At the HSE06 level, tetragonal FeCoBi2O6 in P4mm shows a computed least direct gap of 3.16 eV, a density of 7.88 g/cm³ and an energy above competing phases of 30 meV/atom. According to r²SCAN+U, cubic CrSr2SbO6 has a magnetic moment of 0.0 μB per atom. According to GGA-PBEsol, the (01-12) surface of V3Cr2Ga in P-3m1 (no spin) has a work function of 4.8 eV. At the r²SCAN level, orthorhombic Y3Gd5O12 in I2_12_12_1 (remark: not an altermagnet) shows a spin polarisation of a current along its best direction of 0.00 %, a largest altermagnetic splitting of 0.00 eV and a mean altermagnetic splitting of 0.000 eV. At the the RPA on the bulk modulus (on r²SCAN's orbitals) level, TaCu3 in P4/mmm shows a bulk modulus by the RPA of 160 GPa. According to r²SCAN, monoclinic TaMg2N3 in C2/c has a formation energy of -1.3 eV per atom. According to r²SCAN, orthorhombic Au3BaSb in Cmcm has a formation energy of -0.6 eV per atom. At the HSE06 with spin-orbit coupling level, hexagonal SnHgSr in P6_3mc shows a computed band gap of 0.0 eV.